First-principles data

We ran r2SCAN on Al₈Cu₃Ir (C222) (under biaxial strain of +3% in the (001) plane) and found that its longest Ir bond length in the first coordination shell is 2.616 Å and its lattice strain perpendicular to the (001) planes is -2.984 %. We ran PBEsol on Co₅Ir (C2/m) (uniaxial strain ∥ [100]: +1.5%) and found that its longest Ir bond length in the first coordination shell is 2.547 Å and its average Poisson strain is -0.324 %. We ran PBEsol on Ru4Ir (Cm) (+1.5% uniaxial strain along [010]) and found that its longest Ir bond length in the first coordination shell is 2.740 Å and its average Poisson strain is -0.345 %. We ran PBEsol on IrNi7Si8 (Cm) (+3% biaxial strain in the (001) plane) and found that its longest Ir bond length in the first coordination shell is 2.785 Å and its lattice strain perpendicular to the (001) planes is -3.101 %. When CuIrF₈ (Imm2) (uniaxial strain ∥ [100]: -1.5%) is calculated with PBEsol, the longest Ir bond length in the first coordination shell is 1.925 Å and the average Poisson strain is 0.412 %. When MoIrO₅ (Amm2) (under biaxial strain of -1.2% in the (001) plane) is calculated with r2SCAN, the longest Ir bond length in the first coordination shell is 2.056 Å and the lattice strain perpendicular to the (001) planes is 0.525 %. When CoIrRuW (Pmmm) (uniaxial strain ∥ [100]: +0.75%) is calculated with PBEsol, the longest Ir bond length in the first coordination shell is 2.668 Å and the average Poisson strain is -0.247 %.